Calculated properties

Q: What does ωB97X-D3(BJ) give for gaseous InCl3(PH3)⁻ (doublet, in loosely held pieces, anion of: trichloro(phosphine)indium)?
A: The Hirshfeld charge on In is 0.26 e, the least positive Hirshfeld partial charge among the chlorine atoms is -0.41 e, the most positive Cl net atomic charge by Hirshfeld partitioning is -0.38 e, the integrated spin density on the In atom (Hirshfeld partitioning) is 0.68, the minimum stockholder (Hirshfeld) spin population at an individual Cl atom is 0.10 and the most positive spin population of an individual chlorine atom from Hirshfeld analysis is 0.11.

Task: estimate the HSE06 on r²SCAN geometries result for an O atom (bonded to 2 In and 2 Ga; 2.55 Å from the defect) at an O vacancy holding one H (charge +1; as H on metal; the missing O was bonded to 1 In and 3 Ga; nearest metals Ga at 2.0 Å, In at 2.3 Å, Ga at 2.4 Å, Ga at 2.9 Å and In at 3.6 Å) in amorphous indium gallium oxide with an atomic In:Ga ratio of 1:5 (remark: such values missed their lab check; a learned potential made the glass).
Answer: ¹⁷O quadrupolar coupling constant C_Q -3.63 MHz

Task: estimate the HSE06 ΔSCF on r²SCAN geometries result for amorphous In-Ga-Zn-O (In:Ga:Zn = 4:1:1) (pristine, quenched model 1) (remark: such values missed their lab check; a learned potential made the glass).
Answer: avg. O 1s − In 3d BE separation shift (sample minus In2O3 crystal) -0.03 eV, avg. O 1s − Ga 2p BE separation shift (sample minus β-Ga2O3 crystal) -0.41 eV and avg. O 1s − Zn 2p BE separation shift (sample minus ZnO crystal) -0.48 eV

Q: What does ωB97M-V//r²SCAN+rVV10 give for ZnMe2 adsorbed on bare amorphous InGaZnO4 (molecular adsorption, coverage 0.86 nm⁻²) (remark: not checked against measurements; one small patch, and a learned potential made the glass; at best metastable, as a reacted form is lower in r2SCAN+rVV10)?
A: The E_ads (negative for stable adsorption) is -1.24 eV.

Task: estimate the HISS result for a C_i center in monoclinic hafnium oxide [P2_1/c, no. 14] (overall spin moment 1 μB when the defect charge is +3, 0 μB when it is +2, metastable arrangement when it is +2) (remark: one charge is never the lowest (negative U); such values missed their lab check).
Answer: vertical emission energy for radiative capture of an electron by the defect in charge state +3 1.56 eV and vertical photoionization energy for electron emission from charge state +2 5.61 eV

Task: estimate the r²SCAN+rVV10 result for the etch step (*N)2SiF2 + H2O(g) → (*N)SiF2(OH) + *NH (H2O breaking the Si-N back bond; once the site has reacted with 1 HF; the site also has a dative bond to *NH2) on β-Si3N4(0001) with 6.0 NH2 and 6.0 NH per nm² (1.50 nm² cell) (remark: not checked against measurements).
Answer: E_ads before reaction (negative = bound) -0.62 eV and reaction energy relative to the separated reactants -0.68 eV

Q: What does rev-vdW-DF2 give for SiF3 on Rh(211)?
A: The d_min(Si–Rh), adsorbate Si to surface Rh is 2.29 Å and the maximum F–Si bond distance in the adsorbate is 1.62 Å.

Q: What does r²SCAN+rVV10//rev-vdW-DF2 give for the reaction Al(CH3)F2* → Al(CH3)F* + F* on Al-terminated Al3Ti(110) (remark: the same calculation in rev-vdW-DF2 missed its lab check)?
A: The ETS − EIS, with the adsorbed reactant as initial state is 0.68 eV and the ETS relative to the gas-phase reactant is -1.43 eV.

Q: What does ωB97M-V/SMD//B3LYP-D4 with no outer waters give for [Ca(C2H3O2)(H2O)6]+ in aqueous media (dodecahedral, singlet, ligand bound by 2 carboxyl O; ligand, in any protonation state: acetate)?
A: The WBI_min(Ca–O_carboxyl) is 0.06, the highest Ca–O(carboxyl) Wiberg bond order is 0.07, the smallest Wiberg bond order among the Ca–OH2 bonds is 0.05 and the highest Wiberg bond index (WBI) between Ca and a coordinated water molecule is 0.06.

Q: What does r²SCAN+rVV10 give for one H2 molecule in non-crystalline SiC hydrogenated to 42 at.% H (cell formula Si40C44H60) (remark: not checked against measurements; the glass is a bond-switching model)?
A: The permeation energy barrier ΔE_perm (top of the easiest pathway through the glass, with the free gas as zero), median value for 5 cells is 0.77 eV, the permeation barrier including zero-point energy, from the gas phase to the top of the easiest path through the glass (median over 5 cells) is 0.89 eV, the median migration energy Em of 5 model cells (deepest site to the peak of the lowest-barrier path across the glass) is 0.87 eV and the ZPE-corrected diffusion barrier (highest point on the lowest-barrier path through the glass, relative to the most stable site, median of 5 cells) is 0.90 eV.

Q: What does binary-encounter-Bethe (BEB) theory on Hartree-Fock orbitals with an ωB97M-V threshold give for gaseous WF5(OH) (name: pentafluoro(hydroxo)tungsten) (remark: not checked against measurements; Hartree-Fock's electronic state may differ from DFT's)?
A: The peak electron-impact TICS is 9.32 Å² and the electron energy at the peak of the ionisation cross section is 124 eV.

Q: What does HSE06 give for an O vacancy near the (11-20)-oriented 4H-SiC/SiO2 interface (2.2 Å from interface 2 in a-SiO2, coordinated by 2 Si) (remark: one site in one model)?
A: The total spin magnetic moment (q = 0) is 0.00 Bohr magnetons and the d_min(Si–Si) across the vacancy, q = 0 is 2.52 Å.